With r2SCAN, we obtain for a (10-11) slab of Co5Te6 (≈11 Å thick, Te → Se substitution at the outermost Te sites) a density of states within about 0.2 eV of the Fermi energy of 0.742 states/eV per atom.